DFT results

rev-vdW-DF2 run on the reaction CHNH2* → CNH2* + H* on Pt(111) (remark: this method missed its lab check) finished: activation barrier from the adsorbed reactant = 0.73 eV
r²SCAN+rVV10//rev-vdW-DF2 run on reaction Co(tmeda)* → Co* + tmeda* on Co/Si-terminated CoSi2(110), tmeda: tetramethylethylenediamine (remark: the same calculation in rev-vdW-DF2 missed its lab check; the saddle is mainly another motion than the bond's breaking) finished: activation barrier from the adsorbed reactant = 0.49 eV